1. SrYAu2Si2 (P-6m2): DFT-r2SCAN shear modulus 36 GPa, Young modulus 95 GPa
2. TiVGe (I4/mmm): DFT-r2SCAN shear modulus 66 GPa, Young modulus 175 GPa
3. pyrite-type PtP2 (Pa-3): DFT-r2SCAN shear modulus 133 GPa, Young modulus 324 GPa
4. PdGa₅ (I4/mcm, tetragonal): DFT-r2SCAN shear modulus 43 GPa, Young modulus 111 GPa
5. Hf₅Re₄Cu (P4/nmm, tetragonal): DFT-r2SCAN shear modulus 78 GPa, Young modulus 207 GPa
6. Zr₆NiTe₂ (P-62m, hexagonal): DFT-r2SCAN shear modulus 66.2 GPa, Young modulus 168 GPa
7. BaRhPdZn3 (P-6m2): DFT-r2SCAN shear modulus 33.7 GPa, Young modulus 89.5 GPa
8. CuZnVSe₄ (I-4, tetragonal): r²SCAN+rVV10 shear modulus 17.9 GPa, Young modulus 46.9 GPa
9. LiTi₂O₂ (R-3m, rhombohedral): DFT-r2SCAN shear modulus 97.6 GPa, Young modulus 238 GPa
10. Zr₆NiAl₂ (P-62m, hexagonal): DFT-r2SCAN shear modulus 55 GPa, Young modulus 141 GPa
11. CeScSi (I4/mmm, tetragonal): DFT-PBE shear modulus 32 GPa, Young modulus 81 GPa
12. Zr₂O₃S (P4/nmm, tetragonal): DFT-PBE shear modulus 96 GPa, Young modulus 247 GPa